| Crystal | Symmetry | Theory | Result |
|---|---|---|---|
| Sr4Ca3Sn3N2 | Cmmm | DFT-r2SCAN | electrons per atom (filled shells, Sn 5s) 1.7; band centre from the Fermi level (filled shells, Sn 5s) -6.90 eV; electrons per atom (filled shells, Sn 5p) 3.8; band centre from the Fermi level (filled shells, Sn 5p) -1.51 eV; electrons per atom (filled shells, N 2p) 4.9; band centre from the Fermi level (filled shells, N 2p) -1.75 eV |
| ZrZn2In | P4/mmm | DFT-r2SCAN | formation energy -0.36 eV per atom |
| ZnBeSe2 | I-42d | GW (G0W0 from r2SCAN) | theoretical least direct gap 4.08 eV; quasiparticle weight at valence top 0.80; quasiparticle weight at conduction bottom 0.82; theoretical band gap with spin-orbit coupling 3.96 eV; theoretical least direct gap with spin-orbit coupling 3.96 eV |
| BaPuO4 | Pbcm | DFT-r2SCAN | magnetisation 0.25 T |
| Rb5AsSe4Cl2 | Amm2 | r2SCAN+rVV10 | distance to the next valence band 0.18 eV |
| La2Pd5Zn3 | Ibam | DFT-r2SCAN | unscreened plasma energy of free electrons 3.06 eV; least unscreened plasma energy over polarisations 2.56 eV; lowest plasmon 10.45 eV; plasmonic quality −ε1/ε2 at 633 nm 0.07; sunlight absorbed by an opaque piece 42 %; daylight through a 10 nm film 29 % |
| NaLiSn2S4 | Fmm2 | DFT-r2SCAN | nearest neighbours (Li–S) 2.43 Å; nearest neighbours (Sn–S) 2.55 Å; nearest neighbours (Na–S) 2.70 Å |
| VZn5 | Cmmm | DFT-r2SCAN | elastic constant (C11) 166 GPa; elastic constant (C12) 93.6 GPa; elastic constant (C13) 44.4 GPa; elastic constant (C22) 129 GPa; elastic constant (C23) 77.2 GPa; elastic constant (C33) 174 GPa |
| Ba2LaFe3O9 | P-3m1 | r2SCAN+U | electron density of states mass 1.1 m_e; effective density of conduction states at 300 K 2.9e+19 per cm³; distance to the next conduction band of its spin 1.15 eV; hole mass 2.5 m_e; hole density of states mass 6.5 m_e; effective density of valence states at 300 K 4.2e+20 per cm³ |
| Y8NiZn2 | C2/m | DFT-r2SCAN | states at the Fermi level per eV per atom of its element (Y 4d) 0.53; states at the Fermi level per eV per atom of its element (Ni 3d) 0.29; states at the Fermi level per eV per atom of its element (Zn 3d) 0.009 |
| V4Mo3Pt | P4/mmm | DFT-r2SCAN | nearest neighbours (V–Mo) 2.62 Å; nearest neighbours (V–Pt) 2.67 Å |
| ThNi | Pnma | DFT-r2SCAN | states at Fermi level with spin-orbit coupling 0.80 per eV per atom |
| CaRuAl4 | Pmma | DFT-r2SCAN | bulk modulus 79 GPa |
| RhInSn2 | Cmcm | DFT-r2SCAN | electrons per atom (filled shells, Rh 4d) 8.5; band centre from the Fermi level (filled shells, Rh 4d) -2.90 eV; electrons per atom (filled shells, In 5s) 1.3; band centre from the Fermi level (filled shells, In 5s) -5.22 eV; electrons per atom (filled shells, In 5p) 1.7; band centre from the Fermi level (filled shells, In 5p) -4.38 eV |
| La6Co13Bi | I4/mcm | DFT-r2SCAN | site moments (Bi) -0.03 μB |
| Ta2CSeS | P3m1 | r2SCAN+rVV10 | mean interband ε2 from 800 to 2500 nm 24 |